Formula & Space group & System & Theory & Remark & Work function [eV] \\
\hline
ordered InP0.5Sb0.5 & Amm2 & (1 1 0) surface, 3.6 Å slab & DFT (LDA) & - & 4.59 \\
TaS5 & P21/m & 2D sheet, 2L & r²SCAN+D3(BJ) & doubtful & 4.91 \\
Ca3RhIn3Ge2 & P-62m & (10-10) surface, 19.0 Å film & r²SCAN+D3(BJ) & - & 3.20 \\
LaCoGeN & P4/nmm & (100) surface, 9.6 Å film & DFT (r2SCAN) & - & 3.08 \\